According to r2SCAN+rVV10, an unsupported (10-11)-oriented slab of 6 cation layers from the P-3m1 hexagonal polymorph of La2O3 (hkl for a 3.9 × 3.9 × 6.1 Å cell, 2×1 in-plane cell, +5 H2O per face per 55 Å²) (remark: not checked against measurements) has an effective co-ordination number of cation layer 1, counting inwards from each face and averaging the two of 6.7, an effective co-ordination number of cation layer 2, counting inwards from each face and averaging the two of 6.2 and an effective co-ordination number of cation layer 3, counting inwards from each face and averaging the two of 5.8.